Calculated properties

crystal; space group; system; expt.; theory; result
GaFe3Sb; P-6m2; -; -; r2SCAN; "mass per unit volume 7.89 g/cm³; E_coh 3.90 eV atom⁻¹; total density of states (TDOS) at EF 0.463 per eV per atom"
B2 TiOs; Pm-3m; -; -; r2SCAN; "mass per unit volume 13.52 g/cm³; E_coh 7.21 eV atom⁻¹; total density of states (TDOS) at EF 0.164 per eV per atom"
L12 Pt3Ti; Pm-3m; -; -; r2SCAN; "mass per unit volume 17.44 g/cm³; signed distance to the hull of all other phases (positive above) -63 meV/atom; E_coh 6.33 eV atom⁻¹; total density of states (TDOS) at EF 0.25 per eV per atom"
Ga8CuLi7Te16; P-4; -; -; r2SCAN; "mass per unit volume 4.76 g/cm³; signed distance to the hull of all other phases (positive above) 5 meV/atom; E_coh 3.00 eV atom⁻¹"
V17Ca3O20; R-3m; -; -; r2SCAN+U; "mass per unit volume 5.16 g/cm³; signed distance to the hull of all other phases (positive above) 39 meV/atom"
Sc2DyRb3O6; P6_3/mcm; -; -; HSE06; "mass per unit volume 5.43 g/cm³; signed distance to the hull of all other phases (positive above) 21 meV/atom"
ScGe2; Cmcm; -; -; LDA; "mass per unit volume 6.11 g/cm³; signed distance to the hull of all other phases (positive above) -35 meV/atom; total density of states (TDOS) at EF 0.36 per eV per atom"
pyrochroite MnO2H2; P-3m1; -; density = 3.258 g/cm³; r2SCAN+U+rVV10; "mass per unit volume 3.38 g/cm³; signed distance to the hull of all other phases (positive above) -24 meV/atom"
Cu2YAs2; P-3m1; NM calculation; -; r2SCAN+rVV10; "mass per unit volume 6.62 g/cm³; E_coh 4.47 eV atom⁻¹; total density of states (TDOS) at EF 0.437 per eV per atom"
SnYb; P4/mmm; -; -; PBEsol; "mass per unit volume 9.54 g/cm³; signed distance to the hull of all other phases (positive above) -36 meV/atom; total density of states (TDOS) at EF 0.65 per eV per atom"
ordered Hf0.5Ti0.5C; R-3m; -; -; PBEsol; "mass per unit volume 9.38 g/cm³; signed distance to the hull of all other phases (positive above) 46 meV/atom; total density of states (TDOS) at EF 0.15 per eV per atom"
Ru15Ti16Te; Fm-3m; -; -; r2SCAN; "mass per unit volume 8.52 g/cm³; signed distance to the hull of all other phases (positive above) 102 meV/atom; E_coh 6.10 eV atom⁻¹; total density of states (TDOS) at EF 0.41 per eV per atom"
ScCuS2; P3m1; -; -; r2SCAN; "mass per unit volume 3.96 g/cm³; E_coh 4.95 eV atom⁻¹"
NaCs2Ge3As; P2_13; -; -; r2SCAN; "mass per unit volume 3.85 g/cm³; signed distance to the hull of all other phases (positive above) 23 meV/atom; E_coh 2.77 eV atom⁻¹"
PtIrNi2; R-3m; -; -; r2SCAN; "mass per unit volume 16.07 g/cm³; E_coh 5.53 eV atom⁻¹; total density of states (TDOS) at EF 0.896 per eV per atom"
AsO; P2_1/c; -; -; r2SCAN+rVV10; "mass per unit volume 4.59 g/cm³; signed distance to the hull of all other phases (positive above) 170 meV/atom; E_coh 3.87 eV atom⁻¹"
Ba2AgP2O8; C2/m; -; -; r2SCAN; "mass per unit volume 4.38 g/cm³; signed distance to the hull of all other phases (positive above) -6 meV/atom; E_coh 5.39 eV atom⁻¹"
GeNbSe; C2/m; -; -; r2SCAN+rVV10; "mass per unit volume 7.31 g/cm³; signed distance to the hull of all other phases (positive above) 277 meV/atom; E_coh 4.94 eV atom⁻¹; total density of states (TDOS) at EF 0.21 per eV per atom"
GaPtLi2; P6_3/mmc; -; -; r2SCAN; "mass per unit volume 7.37 g/cm³; E_coh 3.54 eV atom⁻¹; total density of states (TDOS) at EF 0.33 per eV per atom"
Zr4Si3As4Te; Pmm2; -; -; r2SCAN; "mass per unit volume 6.35 g/cm³; signed distance to the hull of all other phases (positive above) 59 meV/atom; E_coh 5.07 eV atom⁻¹; total density of states (TDOS) at EF 0.26 per eV per atom"
Ti9Ni7O24; P1; -; -; r2SCAN+U; "mass per unit volume 4.98 g/cm³; signed distance to the hull of all other phases (positive above) 44 meV/atom"
Cu3Be2Ga3Te8; P-4; -; -; r2SCAN+rVV10; "mass per unit volume 5.80 g/cm³; signed distance to the hull of all other phases (positive above) 14 meV/atom; E_coh 3.42 eV atom⁻¹"
Cu12Ca3LiO16; Fm-3; -; -; HSE06; "mass per unit volume 5.67 g/cm³; signed distance to the hull of all other phases (positive above) 54 meV/atom"
Y3BaSi4; Pmmn; -; -; r2SCAN; "mass per unit volume 4.14 g/cm³; signed distance to the hull of all other phases (positive above) 25 meV/atom; E_coh 4.92 eV atom⁻¹; total density of states (TDOS) at EF 0.47 per eV per atom"
Tl3Nb4O12; R-3m; -; -; r2SCAN; "mass per unit volume 6.56 g/cm³; signed distance to the hull of all other phases (positive above) 90 meV/atom; E_coh 5.78 eV atom⁻¹; total density of states (TDOS) at EF 0.43 per eV per atom"
PbNi2Co15; P4/nmm; -; -; r2SCAN; "mass per unit volume 9.33 g/cm³; signed distance to the hull of all other phases (positive above) 34 meV/atom; E_coh 4.59 eV atom⁻¹; total density of states (TDOS) at EF 0.64 per eV per atom"
Al2Ge2O7; C2/c; -; -; r2SCAN; "mass per unit volume 4.10 g/cm³; signed distance to the hull of all other phases (positive above) 28 meV/atom; E_coh 5.64 eV atom⁻¹"
SrRb2B3CN2; C2; -; -; r2SCAN+rVV10; "mass per unit volume 2.33 g/cm³; signed distance to the hull of all other phases (positive above) 69 meV/atom; E_coh 5.13 eV atom⁻¹; total density of states (TDOS) at EF 0.29 per eV per atom"
Mo3P4; P6_3/mmc; -; -; r2SCAN; "mass per unit volume 6.61 g/cm³; signed distance to the hull of all other phases (positive above) 123 meV/atom; E_coh 4.87 eV atom⁻¹; total density of states (TDOS) at EF 0.33 per eV per atom"
BeB2O4; Cc; -; -; r2SCAN+U; "mass per unit volume 3.15 g/cm³; signed distance to the hull of all other phases (positive above) 21 meV/atom"
Hf4Sc2SrS12; C2/m; -; -; r2SCAN; "mass per unit volume 4.32 g/cm³; E_coh 5.71 eV atom⁻¹"
delafossite TaCuN2; -; -; -; r2SCAN; "mass per unit volume 9.15 g/cm³; E_coh 6.06 eV atom⁻¹"